Relaxed structures from a DFT study of these cases:
- C on N's site with added H near the interface of Al2O3 on GaN(0001)
- C on N's site near the interface of Al2O3 on GaN(0001)

They can include metastable forms and reference structures, such as a clean host or a free molecule. Learned potentials proposed many of the starting structures, and made any amorphous part.

A periodic cell (Al52CGa75H5N74O79, charge +2), relaxed in r2SCAN:
286
Lattice="11.4785 0 0 -0.4415 11.47 0 -0.3313 -0.3754 23.6772" pbc="T T T"
N 7.869 5.488 0.045
N 0.803 10.077 0.038
N 8.748 2.448 0.107
N 2.539 3.987 0.057
N 10.952 4.776 0.108
N 4.763 6.257 0.144
N 6.549 0.16 0.229
N 0.334 1.673 0.172
N 1.691 7.048 0.235
N 6.974 8.546 0.153
N 3.917 9.354 0.177
N 10.049 7.822 0.298
N 9.161 10.88 0.285
Ga 2.163 2.166 0.645
Ga 5.167 1.47 0.653
Ga 7.365 3.727 0.657
Ga 4.335 4.46 0.697
Ga 2.555 10.611 0.729
Ga 8.307 0.724 0.841
Ga 10.482 3.002 0.752
Ga 1.228 5.224 0.76
Ga 9.584 5.995 0.795
Ga 6.561 6.744 0.757
Ga 3.492 7.561 0.786
Ga 0.352 8.344 0.816
Ga 5.676 9.818 0.815
Ga 10.973 11.324 0.786
Ga 8.692 9.077 0.88
N 2.119 2.148 2.624
N 5.195 1.427 2.657
N 10.514 2.964 2.718
N 7.417 3.717 2.668
N 4.353 4.478 2.663
N 1.248 5.215 2.71
N 6.539 6.78 2.727
N 3.448 7.546 2.724
N 2.551 10.598 2.707
N 10.962 11.362 2.738
N 8.297 0.683 2.776
N 9.627 6.005 2.761
N 0.361 8.318 2.756
N 8.734 9.083 2.813
N 5.656 9.843 2.76
Ga 2.6 3.913 3.203
Ga 3.446 0.909 3.326
Ga 0.364 1.687 3.341
Ga 5.666 3.196 3.309
Ga 7.847 5.487 3.344
Ga 4.769 6.26 3.332
Ga 6.518 0.172 3.359
Ga 8.743 2.473 3.364
Ga 10.965 4.737 3.379
Ga 1.69 6.999 3.385
Ga 10.074 7.793 3.389
Ga 6.966 8.558 3.397
Ga 3.879 9.329 3.364
Ga 0.806 10.095 3.394
Ga 9.189 10.876 3.393
N 2.72 3.86 5.183
H 2.249 4.766 5.244
N 6.524 0.177 5.313
N 3.426 0.937 5.295
N 0.347 1.709 5.31
N 8.746 2.456 5.325
N 5.687 3.2 5.278
N 7.807 5.513 5.304
N 4.752 6.287 5.297
C 1.646 7.027 5.343
N 6.97 8.589 5.346
N 3.882 9.36 5.325
N 0.781 10.135 5.344
N 9.19 10.885 5.348
N 10.855 4.732 5.355
N 10.054 7.814 5.35
Ga 5.189 1.44 5.945
Ga 4.415 4.489 5.926
Ga 11.384 -0.063 6.002
Ga 8.283 0.68 5.968
Ga 2.094 2.177 5.977
Ga 10.491 2.947 6.005
Ga 7.423 3.723 5.958
Ga 9.524 6.045 5.976
Ga 6.513 6.811 5.955
Ga 3.421 7.586 5.975
Ga 0.337 8.381 6.023
Ga 8.737 9.11 5.988
Ga 5.637 9.879 5.965
Ga 2.552 10.633 5.978
Ga 0.841 5.54 6.222
N 8.287 0.665 7.919
N 5.17 1.451 7.89
N 2.087 2.212 7.926
N 7.41 3.738 7.905
N 4.303 4.513 7.857
N 9.59 6.025 7.928
N 6.528 6.817 7.894
N 3.422 7.581 7.928
N 8.756 9.094 7.932
N 5.626 9.883 7.908
N 2.526 10.634 7.926
N -0.079 -0.085 7.954
N 10.505 2.95 7.96
N 0.327 8.334 7.975
N 1.16 5.268 8.065
Ga 5.629 3.23 8.515
Ga 4.762 6.296 8.507
Ga 6.969 8.616 8.534
Ga 6.505 0.203 8.566
Ga 3.42 0.937 8.591
Ga 8.724 2.442 8.565
Ga 2.565 3.98 8.55
Ga 7.823 5.527 8.58
Ga 1.674 7.092 8.64
Ga 10.05 7.791 8.621
Ga 3.861 9.372 8.561
Ga 0.784 10.101 8.645
Ga 9.19 10.881 8.599
Ga 0.343 1.675 8.655
Ga 10.84 4.73 8.667
N 5.623 3.258 10.432
N 4.773 6.322 10.419
N 6.479 0.254 10.505
N 3.391 0.932 10.537
N 8.732 2.447 10.494
N 2.592 3.983 10.502
N 7.803 5.536 10.531
N 6.98 8.671 10.457
N 3.846 9.383 10.491
N 9.216 10.887 10.538
N 0.34 1.64 10.636
N 10.851 4.743 10.606
N 1.691 7.04 10.594
N 10.06 7.752 10.562
N 0.796 10.025 10.595
Ga 1.213 5.22 11.029
Ga 7.382 3.722 11.068
Ga 4.367 4.559 11.089
Ga 6.5 6.875 11.097
Ga 3.487 7.598 11.116
Ga 8.762 9.116 11.124
Ga 5.626 9.932 11.085
Ga 8.267 0.669 11.197
Ga 5.136 1.526 11.182
Ga 2.118 2.219 11.22
Ga 10.462 2.919 11.188
Ga 2.532 10.621 11.229
Ga 9.517 6.027 11.321
Ga 0.326 8.248 11.295
Ga -0.517 11.278 11.331
H 8.3 0.575 12.728
O 6.588 7.401 12.848
O 4.775 1.949 12.946
O 7.315 3.362 12.878
O 4.784 4.787 12.915
O 1.108 5.034 12.85
O 3.891 7.516 12.901
O 9.075 8.965 12.939
O 5.327 10.013 12.888
O 1.834 2.458 13.045
O 10.393 3 13.103
O -0.251 10.712 13.11
O 2.551 10.833 13.095
O 9.025 6.131 13.155
O 0.221 7.851 13.177
Al 8.142 7.678 13.696
Al 5.604 3.31 13.759
Al 0.511 3.598 13.814
Al 5.299 8.401 13.83
Al 8.718 2.909 13.913
Al 4.042 6.072 13.929
Al 0.847 6.383 13.962
Al 4.153 10.915 13.961
Al 10.57 9.202 14.106
Al 1.136 11.132 14.331
Al 2.854 2.395 14.522
O 8.66 1.325 14.749
O -0.279 5.228 14.838
O 2.444 6.195 14.763
Al 9.347 5.739 14.939
O 6.967 8.633 14.868
O 5.547 0.486 15.013
O 4.128 3.601 14.992
O 4.253 9.435 14.984
O 5.09 6.867 15.073
O 9.646 7.631 15.112
O 3.067 0.73 15.203
O 0.433 0.777 15.205
O 6.668 2.981 15.225
O 8.979 4.025 15.2
O 0.709 9.607 15.236
O 9.445 10.255 15.235
Al 10.155 0.513 15.386
O 1.378 3.14 15.359
Al 7.036 1.176 15.601
O 7.537 5.955 15.664
Al 7.962 9.652 15.96
Al 6.506 7.327 16.144
Al 7.459 4.231 16.296
Al 4.514 0.848 16.506
Al 2.443 6.509 16.507
Al 0.636 1.999 16.65
Al -0.133 5.101 16.646
O 7.258 11.106 16.573
Al 4.336 3.968 16.725
Al 4.084 9.173 16.675
O 10.327 1.495 16.836
O 0.749 6.571 16.851
O 2.613 8.224 16.855
Al 0.974 9.054 16.89
O 9.745 5.832 16.971
Al 9.615 7.617 17.038
O 7.968 8.281 17.098
O 6.152 1.457 17.214
O 3.808 2.37 17.27
O 5.914 4.534 17.361
O 3.215 5.214 17.42
O 5.335 8.062 17.362
O 10.759 8.909 17.441
O 0.055 3.599 17.52
O 3.989 10.766 17.47
O 8.498 3.831 17.782
Al 9.527 2.457 18.043
Al 7.136 0.374 18.091
O 1.521 1.41 18.136
O 1.555 9.844 18.47
Al 9.061 5.366 18.706
O 8.488 1.183 18.775
Al 3.282 2.309 18.954
O 9.696 7.219 19.015
Al 5.077 7.678 19.072
Al 10.278 9.318 19.118
Al 1.538 -0.029 19.201
Al 5.89 4.634 19.187
O 5.91 10.793 19.26
O -0.624 11.032 19.303
Al 0.313 3.469 19.384
O 2.143 3.674 19.384
Al 2.922 5.324 19.372
O 4.647 6.01 19.433
O 1.661 6.642 19.445
O 3.751 8.812 19.439
O 8.691 10.127 19.379
Al 4.099 10.652 19.364
O 10.556 2.206 19.496
O 10.697 4.956 19.481
O 3.396 0.597 19.606
Al 1.944 8.445 19.648
Al 9.868 0.504 19.685
O 4.812 3.262 19.659
O 7.528 5.212 19.705
Al -0.199 6.671 19.829
O 6.509 8.09 19.941
Al 7.118 9.686 19.868
O 0.113 8.509 20.088
O 1.585 -0.291 21.138
O 6.734 2.058 21.339
O 0.531 3.604 21.315
O 3.037 5.145 21.302
O 3.991 10.619 21.326
O 9.339 0.629 21.422
Al 5.245 2.922 21.52
O 5.81 4.753 21.532
O 2.043 8.637 21.474
O 3.419 2.277 21.554
O 8.953 3.85 21.578
Al 7.602 5.125 21.631
O 10.794 6.321 21.572
O 7.242 9.756 21.643
Al 3.174 0.448 21.654
O 8.025 6.91 21.735
O 4.842 7.639 21.743
Al 2.24 3.633 21.827
O 10.032 9.257 21.758
Al 0.48 9.581 21.755
Al 8.35 2.123 21.886
Al 10.603 4.514 21.886
Al 4.487 5.892 21.95
Al 6.639 8.064 21.879
Al 3.673 8.997 21.99
Al 9.631 7.521 22.142
Al 8.769 10.472 22.136
H -0.04 1.272 22.828
H 6.255 -0.246 22.884
H 1.354 6.704 22.891
N 3.106 0.49 23.638
N 5.28 2.844 23.638

A periodic cell (Al52CGa75H5N74O79), relaxed in r2SCAN:
286
Lattice="11.4785 0 0 -0.4415 11.47 0 -0.3313 -0.3754 23.6772" pbc="T T T"
N 7.872 5.491 0.037
N 0.801 10.082 0.029
N 8.752 2.448 0.107
N 2.541 3.99 0.069
N 10.958 4.778 0.117
N 4.763 6.261 0.145
N 6.971 8.548 0.147
N 6.55 0.161 0.23
N 0.337 1.677 0.175
N 1.691 7.051 0.236
N 3.915 9.356 0.181
N 10.049 7.824 0.285
N 9.163 10.88 0.283
Ga 5.171 1.472 0.665
Ga 2.165 2.167 0.663
Ga 7.371 3.73 0.668
Ga 4.341 4.463 0.714
Ga 2.554 10.611 0.741
Ga 10.485 3.003 0.768
Ga 1.232 5.231 0.782
Ga 9.587 5.999 0.806
Ga 6.564 6.745 0.766
Ga 3.49 7.561 0.806
Ga 0.349 8.348 0.824
Ga 5.675 9.817 0.828
Ga 10.974 11.327 0.796
Ga 8.309 0.724 0.851
Ga 8.692 9.075 0.886
N 2.122 2.153 2.63
N 5.196 1.432 2.658
N 10.515 2.969 2.724
N 7.419 3.721 2.668
N 4.357 4.483 2.668
N 1.251 5.219 2.719
N 6.543 6.782 2.726
N 3.447 7.546 2.732
N 0.356 8.324 2.745
N 2.55 10.601 2.706
N 10.96 11.368 2.738
N 8.296 0.687 2.777
N 9.63 6.009 2.76
N 8.729 9.086 2.808
N 5.653 9.845 2.763
Ga 2.603 3.922 3.216
Ga 3.445 0.909 3.334
Ga 0.363 1.689 3.349
Ga 5.668 3.202 3.32
Ga 6.516 0.173 3.366
Ga 8.742 2.477 3.371
Ga 10.967 4.745 3.391
Ga 7.85 5.494 3.353
Ga 4.769 6.271 3.351
Ga 1.675 7.018 3.408
Ga 10.072 7.804 3.397
Ga 6.963 8.563 3.407
Ga 3.873 9.329 3.378
Ga 0.801 10.095 3.398
Ga 9.186 10.878 3.398
N 2.741 3.84 5.185
N 6.523 0.174 5.317
N 3.43 0.925 5.299
N 0.35 1.71 5.315
N 8.751 2.456 5.33
N 5.695 3.195 5.285
H 2.242 4.726 5.275
N 7.824 5.51 5.309
N 4.783 6.283 5.309
N 3.88 9.349 5.331
N 0.775 10.139 5.344
N 9.185 10.888 5.349
N 10.872 4.734 5.362
C 1.658 7.031 5.353
N 10.035 7.822 5.351
N 6.965 8.592 5.351
Ga 5.194 1.435 5.946
Ga 4.428 4.493 5.925
Ga 11.387 -0.071 5.995
Ga 8.285 0.676 5.966
Ga 2.103 2.166 5.975
Ga 10.5 2.95 6.003
Ga 7.433 3.724 5.959
Ga 9.538 6.052 5.971
Ga 6.526 6.806 5.953
Ga 3.415 7.547 5.974
Ga 0.346 8.354 5.99
Ga 8.736 9.104 5.982
Ga 5.63 9.866 5.963
Ga 2.55 10.612 5.973
Ga 0.859 5.563 6.22
N 8.285 0.67 7.921
N 5.17 1.454 7.895
N 2.089 2.212 7.928
N 7.41 3.741 7.911
N 4.306 4.516 7.863
N 9.595 6.028 7.93
N 6.536 6.818 7.902
N 3.433 7.581 7.943
N 8.756 9.098 7.935
N 5.628 9.886 7.914
N 2.527 10.634 7.928
N -0.082 -0.081 7.955
N 10.505 2.954 7.964
N 0.329 8.335 7.973
N 1.161 5.271 8.072
Ga 5.628 3.233 8.512
Ga 2.564 3.986 8.542
Ga 4.765 6.307 8.504
Ga 6.971 8.622 8.526
Ga 6.505 0.204 8.562
Ga 3.419 0.935 8.583
Ga 0.342 1.676 8.643
Ga 8.723 2.445 8.558
Ga 7.827 5.533 8.572
Ga 1.679 7.103 8.623
Ga 10.056 7.801 8.605
Ga 3.863 9.372 8.553
Ga 0.782 10.099 8.626
Ga 9.189 10.885 8.588
Ga 10.843 4.736 8.656
N 5.624 3.259 10.437
N 4.776 6.322 10.427
N 6.479 0.255 10.51
N 3.391 0.935 10.54
N 8.731 2.453 10.495
N 2.593 3.984 10.504
N 7.806 5.537 10.533
N 6.982 8.67 10.459
N 3.848 9.386 10.496
N 9.211 10.892 10.536
N 0.34 1.643 10.637
N 10.854 4.744 10.606
N 1.692 7.042 10.596
N 10.061 7.756 10.56
N 0.796 10.03 10.591
Ga 1.216 5.223 11.015
Ga 7.384 3.723 11.061
Ga 4.37 4.561 11.08
Ga 6.504 6.874 11.083
Ga 3.489 7.597 11.103
Ga 8.765 9.116 11.106
Ga 5.627 9.929 11.072
Ga 8.269 0.669 11.19
Ga 5.138 1.526 11.175
Ga 2.119 2.221 11.21
Ga 10.463 2.921 11.171
Ga 2.533 10.622 11.216
Ga 9.52 6.029 11.303
Ga 0.33 8.25 11.273
Ga -0.517 11.277 11.31
H 8.296 0.608 12.723
O 1.106 5.032 12.847
O 6.583 7.39 12.846
O 7.312 3.374 12.884
O 4.767 4.783 12.923
O 3.883 7.515 12.902
O 9.07 8.969 12.935
O 5.339 10.002 12.888
O 4.783 1.946 12.951
O 1.834 2.46 13.049
O 10.392 2.998 13.102
O -0.253 10.712 13.104
O 2.557 10.844 13.1
O 9.024 6.135 13.153
O 0.219 7.859 13.18
Al 8.139 7.679 13.678
Al 5.601 3.314 13.753
Al 0.509 3.594 13.801
Al 5.296 8.387 13.818
Al 8.719 2.906 13.9
Al 4.026 6.071 13.927
Al 0.838 6.382 13.947
Al 4.167 10.897 13.946
Al 10.567 9.206 14.083
Al 1.132 11.147 14.312
Al 2.846 2.406 14.529
O 8.649 1.331 14.758
O -0.291 5.236 14.833
O 2.426 6.202 14.769
Al 9.337 5.74 14.929
O 6.964 8.625 14.866
O 5.53 0.477 15.017
O 4.12 3.602 15.003
O 4.249 9.424 14.98
O 5.083 6.859 15.071
O 9.647 7.629 15.114
O 0.414 0.794 15.172
O 3.04 0.752 15.228
O 6.651 2.98 15.233
O 8.976 4.02 15.196
O 0.713 9.636 15.24
O 9.442 10.248 15.229
Al 10.143 0.505 15.372
O 1.362 3.152 15.366
Al 7.02 1.175 15.598
O 7.527 5.944 15.664
Al 7.96 9.643 15.956
Al 6.5 7.319 16.136
Al 7.46 4.222 16.3
Al 4.495 0.845 16.506
Al 2.42 6.495 16.517
Al 0.626 1.974 16.637
Al -0.159 5.062 16.637
O 7.249 11.097 16.565
Al 4.346 3.966 16.733
Al 4.069 9.159 16.67
O 10.325 1.439 16.847
O 0.746 6.492 16.912
O 2.584 8.22 16.851
Al 0.979 9.111 16.896
O 9.73 5.827 16.965
Al 9.622 7.614 17.031
O 7.97 8.274 17.094
O 6.145 1.445 17.214
O 3.812 2.372 17.287
O 5.923 4.526 17.377
O 3.233 5.219 17.421
O 5.327 8.056 17.355
O 10.771 8.905 17.441
O -0.013 3.551 17.511
O 3.977 10.756 17.462
O 8.505 3.82 17.78
Al 9.562 2.46 18.032
Al 7.144 0.374 18.086
O 1.505 1.39 18.117
O 1.56 9.86 18.478
Al 9.064 5.361 18.7
O 8.494 1.191 18.765
Al 3.311 2.322 18.98
O 9.701 7.225 19.008
Al 5.076 7.677 19.071
Al 10.271 9.303 19.125
Al 1.532 -0.019 19.209
Al 5.898 4.637 19.207
O 2.138 3.675 19.349
O 5.907 10.795 19.253
O -0.629 11.019 19.315
Al 0.313 3.466 19.387
O 10.712 4.96 19.448
Al 2.929 5.321 19.374
O 4.652 6.01 19.43
O 3.749 8.812 19.42
O 8.681 10.124 19.351
Al 4.093 10.652 19.36
O 10.566 2.196 19.508
O 1.679 6.643 19.461
O 3.398 0.603 19.599
Al 9.863 0.499 19.68
O 4.817 3.266 19.67
O 7.541 5.211 19.706
Al 1.947 8.447 19.65
Al -0.189 6.666 19.816
O 6.508 8.092 19.934
Al 7.115 9.687 19.865
O 0.12 8.502 20.079
O 1.585 -0.282 21.136
O 6.744 2.074 21.33
O 0.541 3.62 21.309
O 3.049 5.132 21.297
O 3.986 10.617 21.318
O 9.331 0.623 21.414
O 3.411 2.28 21.542
O 5.815 4.763 21.522
O 2.046 8.65 21.469
Al 5.253 2.927 21.551
O 8.967 3.851 21.576
O 10.788 6.314 21.556
O 7.244 9.757 21.635
Al 3.174 0.45 21.669
Al 7.61 5.127 21.651
O 8.025 6.916 21.723
O 4.837 7.642 21.731
O 10.027 9.257 21.733
Al 0.481 9.589 21.763
Al 8.356 2.125 21.895
Al 2.242 3.637 21.858
Al 10.611 4.514 21.914
Al 6.638 8.067 21.888
Al 4.487 5.895 21.963
Al 3.672 9.001 22.008
Al 9.632 7.52 22.14
Al 8.768 10.472 22.143
H -0.037 1.277 22.832
H 6.257 -0.246 22.886
H 1.356 6.703 22.893
N 3.108 0.493 23.638
N 5.28 2.848 23.631

A periodic cell (Al52CGa75H5N74O79), relaxed in r2SCAN:
286
Lattice="11.4785 0 0 -0.4415 11.47 0 -0.3313 -0.3754 23.6772" pbc="T T T"
N 7.867 5.499 0.032
N 0.797 10.092 0.026
N 8.744 2.459 0.104
N 2.53 4.005 0.072
N 10.956 4.787 0.114
N 6.966 8.555 0.146
N 6.543 0.174 0.227
N 0.339 1.69 0.183
N 4.755 6.264 0.162
N 1.69 7.064 0.235
N 3.909 9.369 0.182
N 10.047 7.833 0.279
N 9.159 10.89 0.278
Ga 5.163 1.485 0.668
Ga 2.16 2.196 0.699
Ga 7.359 3.74 0.669
Ga 4.314 4.469 0.748
Ga 2.547 10.627 0.742
Ga 8.305 0.734 0.845
Ga 10.479 3.012 0.765
Ga 1.228 5.246 0.793
Ga 9.583 6.007 0.8
Ga 6.561 6.751 0.768
Ga 3.486 7.574 0.812
Ga 0.347 8.357 0.823
Ga 5.673 9.829 0.823
Ga 10.971 11.339 0.793
Ga 8.691 9.084 0.881
N 5.188 1.443 2.658
N 2.115 2.2 2.667
N 10.505 2.974 2.715
N 7.401 3.73 2.669
N 4.311 4.491 2.713
N 1.231 5.258 2.718
N 9.623 6.018 2.748
N 6.543 6.787 2.729
N 3.455 7.566 2.738
N 0.355 8.336 2.743
N 2.544 10.621 2.708
N 10.956 11.378 2.734
N 8.293 0.695 2.772
N 8.728 9.094 2.801
N 5.655 9.859 2.76
Ga 3.433 0.937 3.335
Ga 5.646 3.216 3.324
Ga 4.772 6.275 3.345
Ga 6.514 0.19 3.359
Ga 0.355 1.699 3.354
Ga 8.733 2.487 3.364
Ga 2.543 3.98 3.355
Ga 10.956 4.752 3.385
Ga 7.856 5.498 3.354
Ga 1.675 7.043 3.426
Ga 10.072 7.808 3.39
Ga 6.965 8.571 3.397
Ga 3.875 9.356 3.362
Ga 0.792 10.105 3.399
Ga 9.184 10.886 3.392
N 6.525 0.188 5.311
N 3.428 0.927 5.297
N 0.343 1.694 5.314
N 8.738 2.466 5.323
N 5.651 3.218 5.288
N 2.544 3.949 5.314
N 10.937 4.726 5.339
N 7.87 5.508 5.308
N 4.805 6.28 5.322
N 10.043 7.818 5.34
N 6.97 8.592 5.343
N 3.895 9.37 5.337
N 0.768 10.129 5.343
N 9.18 10.885 5.343
C 1.673 7.041 5.382
Ga 3.444 7.557 5.836
Ga 5.185 1.443 5.936
Ga 7.412 3.736 5.943
Ga 4.308 4.484 5.894
Ga 6.568 6.794 5.928
Ga 5.653 9.88 5.945
Ga 2.531 10.623 5.95
Ga 11.385 -0.078 5.987
Ga 8.291 0.685 5.955
Ga 2.102 2.189 5.964
Ga 10.506 2.96 5.973
Ga 1.233 5.263 5.978
Ga 9.635 6.025 5.954
Ga 0.354 8.316 5.98
Ga 8.747 9.096 5.968
N 4.308 4.463 7.85
N 8.291 0.67 7.914
N 5.17 1.435 7.89
N 2.084 2.2 7.933
N 10.509 2.944 7.942
N 7.413 3.735 7.901
N 9.617 6.019 7.915
N 6.572 6.808 7.883
N 8.747 9.095 7.926
N 5.641 9.892 7.901
N 2.502 10.657 7.91
N -0.087 -0.091 7.95
N 1.2 5.227 7.987
N 3.421 7.577 8.037
N 0.307 8.337 7.963
Ga 8.737 2.446 8.542
Ga 5.643 3.202 8.499
Ga 2.557 3.97 8.548
Ga 4.882 6.163 8.456
Ga 6.973 8.618 8.52
Ga 3.873 9.51 8.528
Ga 6.522 0.213 8.558
Ga 3.408 0.953 8.58
Ga 0.338 1.668 8.628
Ga 10.894 4.731 8.585
Ga 7.871 5.514 8.556
Ga 1.569 7.031 8.553
Ga 10.04 7.793 8.589
Ga 0.768 10.09 8.62
Ga 9.187 10.88 8.579
H 3.662 7.563 9.033
N 5.626 3.253 10.427
N 4.768 6.324 10.388
N 6.977 8.666 10.45
N 6.477 0.25 10.507
N 3.393 0.926 10.537
N 8.733 2.448 10.482
N 2.597 3.973 10.51
N 7.806 5.532 10.519
N 10.053 7.75 10.547
N 3.844 9.376 10.474
N 9.208 10.886 10.529
N 0.339 1.635 10.628
N 10.863 4.74 10.565
N 1.683 7.029 10.559
N 0.794 10.023 10.585
Ga 7.388 3.716 11.049
Ga 1.214 5.212 11.004
Ga 10.468 2.925 11.148
Ga 4.368 4.554 11.071
Ga 6.505 6.869 11.071
Ga 3.463 7.589 11.135
Ga 8.764 9.11 11.098
Ga 5.627 9.923 11.069
Ga 8.273 0.667 11.183
Ga 5.136 1.524 11.175
Ga 2.115 2.212 11.205
Ga 2.525 10.617 11.211
Ga 9.527 6.018 11.283
Ga 0.324 8.239 11.254
Ga -0.521 11.273 11.303
H 8.295 0.605 12.716
O 1.105 5.03 12.838
O 6.576 7.385 12.834
O 4.771 1.959 12.947
O 7.314 3.369 12.873
O 4.78 4.791 12.904
O 3.875 7.499 12.907
O 9.065 8.964 12.926
O 5.322 9.99 12.88
O 1.832 2.452 13.041
O 10.394 3.001 13.085
O 9.026 6.13 13.139
O -0.256 10.709 13.096
O 2.552 10.833 13.092
O 0.22 7.854 13.164
Al 5.606 3.321 13.743
Al 8.136 7.67 13.667
Al 0.511 3.59 13.793
Al 5.296 8.38 13.82
Al 8.726 2.905 13.886
Al 4.024 6.05 13.936
Al 0.833 6.379 13.94
Al 4.157 10.891 13.948
Al 10.563 9.201 14.074
Al 1.126 11.143 14.304
Al 2.855 2.407 14.513
O 8.65 1.333 14.748
O -0.291 5.233 14.829
O 2.421 6.201 14.767
Al 9.338 5.738 14.92
O 6.961 8.621 14.855
O 5.535 0.473 15.004
O 4.116 3.629 14.986
O 4.247 9.418 14.979
O 5.082 6.855 15.066
O 9.647 7.629 15.102
O 3.05 0.749 15.21
O 0.416 0.79 15.168
O 6.644 2.981 15.225
O 8.972 4.018 15.184
O 0.71 9.63 15.231
O 9.438 10.248 15.217
Al 10.143 0.505 15.366
O 1.368 3.147 15.354
Al 7.022 1.176 15.589
O 7.525 5.944 15.647
Al 7.957 9.642 15.944
Al 6.501 7.319 16.133
Al 7.457 4.224 16.29
Al 4.5 0.846 16.498
Al 2.412 6.499 16.515
Al 0.627 1.979 16.629
Al -0.163 5.07 16.635
O 7.25 11.096 16.557
Al 4.342 3.975 16.723
Al 4.067 9.162 16.671
O 10.325 1.446 16.836
O 2.581 8.223 16.847
O 0.735 6.508 16.904
Al 0.973 9.111 16.891
O 9.723 5.829 16.953
Al 9.621 7.615 17.026
O 7.967 8.271 17.082
O 6.146 1.444 17.204
O 3.814 2.377 17.27
O 5.92 4.533 17.366
O 3.226 5.222 17.412
O 5.326 8.057 17.351
O 10.763 8.914 17.433
O -0.008 3.556 17.5
O 3.976 10.761 17.458
O 8.501 3.823 17.77
Al 9.559 2.463 18.023
Al 7.145 0.373 18.078
O 1.509 1.394 18.107
O 1.555 9.864 18.471
Al 9.058 5.364 18.694
O 8.492 1.194 18.756
Al 3.303 2.327 18.963
O 9.696 7.228 18.995
Al 5.07 7.682 19.067
Al 10.267 9.312 19.119
Al 1.531 -0.013 19.205
Al 5.891 4.643 19.199
O 2.134 3.681 19.339
O 8.676 10.129 19.345
O 5.904 10.802 19.251
O -0.632 11.028 19.31
Al 0.311 3.475 19.381
O 10.71 4.967 19.432
Al 2.927 5.324 19.375
O 4.647 6.015 19.418
O 3.745 8.82 19.416
Al 4.09 10.661 19.361
O 10.564 2.203 19.498
O 1.676 6.647 19.455
O 3.395 0.611 19.592
Al 1.942 8.452 19.647
Al 9.86 0.508 19.677
O 4.807 3.274 19.663
O 7.534 5.214 19.7
Al -0.195 6.671 19.809
O 6.499 8.1 19.934
Al 7.11 9.694 19.865
O 0.115 8.506 20.071
O 1.581 -0.273 21.132
O 6.731 2.087 21.336
O 0.537 3.631 21.302
O 3.046 5.137 21.297
O 3.977 10.627 21.319
O 9.321 0.632 21.408
O 3.405 2.289 21.546
O 5.806 4.773 21.522
O 10.781 6.318 21.546
O 2.04 8.657 21.465
Al 5.239 2.941 21.553
O 8.962 3.859 21.57
Al 7.604 5.134 21.649
O 7.24 9.763 21.633
Al 3.164 0.462 21.678
O 8.02 6.923 21.718
O 4.828 7.645 21.736
O 10.024 9.266 21.727
Al 0.477 9.598 21.762
Al 8.346 2.135 21.894
Al 2.235 3.645 21.866
Al 10.607 4.521 21.916
Al 6.632 8.072 21.887
Al 4.479 5.897 21.98
Al 3.665 9.008 22.009
Al 9.629 7.527 22.134
Al 8.765 10.481 22.14
H -0.013 1.293 22.839
H 6.248 -0.231 22.883
H 1.359 6.715 22.892
N 3.095 0.512 23.648
N 5.263 2.867 23.645
